Computed values

| crystal | space group | system | functional | remark | result | measured |
|---|---|---|---|---|---|---|
| CaC2-type BaO2 | - | -3% strain applied along the [100] axis | DFT (PBEsol) | - | frequency of the lowest Γ-point optical mode (negative values denote imaginary frequencies) 167.6 cm-1 | - |
| InTe | Pnnm, orthorhombic | - | DFT (PBEsol) | - | formation energy per atom -0.26 eV atom⁻¹ | InTe (I4/mcm): formation enthalpy -17.2 kcal/mol (298 K) |
| L12 FePd3 | Pm-3m, cubic | pressurized to 2.5 GPa | r2SCAN meta-GGA | - | V/N 14.2 Å3/atom | - |
| SnPb3Se2Te2 | Fmm2, orthorhombic | - | r2SCAN meta-GGA | - | frequency of the lowest Γ-point optical mode (negative values denote imaginary frequencies) -33.29 cm-1 | - |
| Cd4MgZnSe5Te | Cm, monoclinic | - | r²SCAN0+SOC | - | V/N 28.1 Å3/atom | - |
| ZrVSb | I4/mmm, tetragonal | - | HSE06 hybrid DFT | without LO-TO splitting | highest Γ-point phonon frequency 295 cm-1 | - |
| CaNi4AsP2 | P4/mmm | - | HSE06 hybrid DFT | - | formation energy per atom -0.65 eV atom⁻¹ | - |
| Sn2PbSi | P3m1 | - | DFT (PBEsol) | - | V/N 32.1 Å3/atom | - |